compound, symmetry, system, functional, remark, result
tetragonal BaSrTiSnO6, I-4, -, DFT (r2SCAN), doubtful, harmonic mean of the directional hole effective masses 1.186 m_0
cubic AlB3As4, P-43m, "-4.5% biaxial strain in the (001) plane, other dimensions held", DFT-PBEsol, -, harmonic mean of the directional hole effective masses 0.263 m_0; total energy per atom referenced to zero strain 61.66 meV atom⁻¹; average of the two in-plane principal stresses (tension taken as positive) -14.89 GPa
monoclinic Ge4Se3Te, Pm, -, SCAN, -, harmonic mean of the directional hole effective masses 0.374 m_0
orthorhombic Ga3Al3Sb4As2, Pmm2, -, DFT (r2SCAN), -, harmonic mean of the directional hole effective masses 0.143 m_0
trigonal Na2CuClBr2, P3m1, -, DFT (LDA), doubtful, harmonic mean of the directional hole effective masses 2.108 m_0
monoclinic Li2NiZrO4, C2/m, -2.4% uniaxial strain along [010], PW91, -, harmonic mean of the directional hole effective masses 1.412 m_0; maximum site-projected spin moment 1.527 Bohr magnetons; total energy per atom referenced to zero strain 4.974 meV atom⁻¹; uniaxial normal stress (compression negative) -6.796 GPa
orthorhombic Pb2ZrTiO6, Pmm2, -, DFT-PBEsol, doubtful, harmonic mean of the directional hole effective masses 0.480 m_0
hexagonal SnSiO4, P-6m2, -, DFT (r2SCAN), doubtful, harmonic mean of the directional hole effective masses 5.133 m_0